1. Li3Fe5S8 [P-4]: r2SCAN highest magnetic moment on any atom 3.45 μB, μ_0M 0.11 T, energetic preference for ferromagnetism over the lowest-lying alternative ordering -341 meV per magnetic atom
2. monoclinic KV5S8 [Cm]: r2SCAN computed minimum direct energy gap 0.39 eV
3. monoclinic Sc2CoSi2 [C2/m]: PBE ρ 4.22 g/cm^3, energy above the convex hull of competing phases 3 meV atom⁻¹, cohesive energy of the solid 5.32 eV per atom, D(E_F) 0.72 per eV per atom
4. Sc2In3 [P4/m]: r2SCAN cell volume per atom 22.6 Å^3/atom
5. rhombohedral CsRb2Ag3Sb2 [R-3m], ISPIN = 1: r2SCAN ρ 5.18 g/cm^3, cohesive energy of the solid 2.42 eV per atom
6. cubic LaIrGe [P213]: r2SCAN formation energy from the elements -0.94 eV per atom
7. orthorhombic boric oxide (B2O3) [Ccc2]: r2SCAN computed VBM–CBM gap 6.31 eV [lab value: B2O3 (phase not stated): band gap 9.0 eV]
8. Au2In3Sb [Pn-3m]: r2SCAN cell volume per atom 24.5 Å^3/atom
9. cubic Ba2VWO6 [Fm-3m], transition: Néel: r2SCAN+U fit to orders, Monte Carlo antiferromagnetic ordering temperature T_N by total-energy mapping 55 K
10. Cs4I3Cl [P4/mmm]: a learned potential, quasi-harmonic to first order, on a structure that the potential relaxed and DFT didn't direction-averaged linear CTE at 300 K (MLIP) 43.2 ppm/K, Grüneisen γ (300 K, ML potential) 2.10, thermal pressure coefficient at 300 K from a machine-learning potential 2.02 MPa/K, linear thermal expansion coefficient along the a axis at 300 K from a machine-learning potential 45.1 ppm/K, coefficient of thermal expansion in the b direction at 300 K calculated with a machine learning interatomic potential 45.1 ppm/K, coefficient of linear thermal expansion parallel to c at 300 K (machine learning force field) 39.5 ppm/K
11. tetragonal Mo2CrB2 [P4/mbm]: PBE net magnetic moment μ 0.00 μ_B/atom
12. hexagonal AlGeSe [P63mc]: r2SCAN+rVV10 formation energy from the elements -0.57 eV per atom
13. hexagonal RbVCl3 [P63/mmc]: HSE06 highest magnetic moment on any atom 2.44 μB, μ_0M 0.00 T, energetic preference for ferromagnetism over the lowest-lying alternative ordering -116 meV per magnetic atom [lab value: ordered moment 2.3 μB (for V, extrapolated to 0 K)]
14. Mn3Zn [Cmcm]: r2SCAN formation energy from the elements -0.06 eV per atom
15. trigonal Cs2TlCl3 [P-3m1]: r2SCAN+rVV10 ρ 5.01 g/cm^3, energy above the convex hull of competing phases 20 meV atom⁻¹, cohesive energy of the solid 3.25 eV per atom
16. TiGa2 [Cmmm]: r2SCAN ρ 6.72 g/cm^3, energy above the convex hull of competing phases -23 meV atom⁻¹, cohesive energy of the solid 3.93 eV per atom, D(E_F) 0.36 per eV per atom
17. tetragonal Li3CuMn2S4 [P-42m]: PBE net magnetic moment μ 0.00 μ_B/atom
18. orthorhombic MnCrO3 [Ibca]: r2SCAN+U ρ 4.99 g/cm^3, energy above the convex hull of competing phases 24 meV atom⁻¹
19. alpha-zinc dichloride: HSE06 computed VBM–CBM gap 5.59 eV
20. cubic Bi2Th3Te5 [I-43m]: r2SCAN+rVV10 formation energy from the elements -0.87 eV per atom
21. tetragonal SrVN2 [P4/nmm]: r2SCAN net magnetic moment μ 0.00 μ_B/atom
22. Cl2O4 [P212121]: HSE06+D3 formation energy from the elements 0.21 eV per atom
23. TiMn4Ga2Sn [I4/mmm]: r2SCAN+rVV10 highest magnetic moment on any atom 3.51 μB, μ_0M 1.15 T, magnitude of the spin polarisation P at the Fermi energy 33 %
24. tetragonal BaYCuCoO5 [P4mm]: r2SCAN+rVV10 cell volume per atom 12.4 Å^3/atom